Computed values

One impact of a neutral 25 eV He atom on bare W(100) slab (normal incidence, impact parameter 0.93 Å to a topmost W and 1.44 Å to a second W 1.5 Å below the top, T = 0 K) was studied in r2SCAN molecular dynamics (remark: not checked against measurements; one trajectory, not a mean), where its relaxed depth of the He that stays (below the host's highest atom, negative above it) equals 4.7 Å, its distance from the He that stays to the nearest W atom (after relaxing) equals 1.91 Å and its number of the slab's bonds left broken (between the atoms that remain, after relaxing) equals 0.00.